DFT results

Compound & Space group & Method & Excess enthalpy over a mechanical mixture of P312 CsKSnF6 and P312 CsKGeF6 [meV/atom] \\
\hline
monoclinic ordered CsKSn0.5Ge0.5F6 & C2 & hybrid DFT (HSE06) & 0.763 \\